DFT results

Within RPBE at r2SCAN's lattice, an interstitial H atom (H_{i}) in CuAu-I ordered In0.5Ga0.5As (alternating In and Ga (001) layers (actual alloy largely disordered), q = +1, point group Cs) is found to have a H-As bond distance at the defect in the 64-site cell with one k-point of 1.554 Å.

Within HSE06 at r2SCAN's lattice, a Be–H defect pair (Be_{Ga}–H_{i}) in zinc blende gallium arsenide (space group F-43m, #216) (trigonal C_3v center, charge q = 0) is found to have a H-As bond distance at the defect in the 64-site cell with one k-point of 1.530 Å and a Be-H bond distance at the defect in the 64-site cell with one k-point of 1.731 Å.

Within RPBE at r2SCAN's lattice, an interstitial H atom (H_{i}) in B3 aluminum arsenide (+1 charge state, slightly distorted from C3v to Cs) is found to have a H-As bond distance at the defect in the 64-site cell with one k-point of 1.569 Å.